- wurtzite AlN (space group P63mc), Zr on Al's site next to Zr on Al's site, charge +1, spin 1/2, about Cs symmetry, nucleus: Al with 4 N at 1.86 to 1.90 Å, 3.15 Å from the atom with the most spin, mean of 2 alike: PBEsol on HSE06 geometries ²⁷Al C$_Q$ -3.85 MHz, atomic spin population (Voronoi partitioning) 0.004 electrons